Computed values

Formula & Space group & System & Functional & Result \\
\hline
SrMgZn2Ge2 & P-3m1 & ε_biax = -2.4% in the (0001) plane & SOGGA & average DOS within approximately ±0.2 eV of the Fermi level 0.177 states/eV per atom; total energy per atom referenced to zero strain 10.92 meV atom⁻¹; avg. in-plane stress (+ = tension) -3.799 GPa \\
Nb3Te & Pm-3n & - & PBEsol & average DOS within approximately ±0.2 eV of the Fermi level 0.559 states/eV per atom; Voigt–Reuss–Hill shear modulus 96.32 GPa; Young's modulus (Voigt–Reuss–Hill average) 246.4 GPa; elastic tensor component C11 335.1 GPa; elastic tensor component C12 111.4 GPa; elastic tensor component C44 87.17 GPa \\
Si2S3 & R-3m & - & r2SCAN+rVV10 & average DOS within approximately ±0.2 eV of the Fermi level 0.167 states/eV per atom \\
Hf2ZrN & Immm & on the lattice of Hf2TiN & rVV10 & average DOS within approximately ±0.2 eV of the Fermi level 0.650 states/eV per atom; mean Fermi velocity ⟨vF⟩ 3.663 10⁵ m/s \\
PdRh2Ga3 & P4/mmm & - & LDA (VWN) & average DOS within approximately ±0.2 eV of the Fermi level 0.382 states/eV per atom \\
La2PdZnAs2O2 & P-4m2 & - & r2SCAN & average DOS within approximately ±0.2 eV of the Fermi level 0.442 states/eV per atom \\
GaB4N3P2 & Cm & - & HSE06 & average DOS within approximately ±0.2 eV of the Fermi level 0.059 states/eV per atom \\
InPd2Cu & Fm-3m & - & r2SCAN & average DOS within approximately ±0.2 eV of the Fermi level 0.383 states/eV per atom; mean Fermi velocity ⟨vF⟩ 8.589 10⁵ m/s \\